{"compound": "inverse spinel Zn2SnO4", "space_group": "P4122, #91", "system": "B_Sn", "method": "DD-RSH-CAM", "r_min(B–O), charge state q = +3 [angstrom]": 1.36, "Δr(B) from the lattice site, q = +3 [angstrom]": 1.26, "r_min(B–O), charge state q = +2 [angstrom]": 1.45, "Δr(B) from the lattice site, q = +2 [angstrom]": 0.74, "r_min(B–O), charge state q = 0 [angstrom]": 1.37, "Δr(B) from the lattice site, q = 0 [angstrom]": 1.10}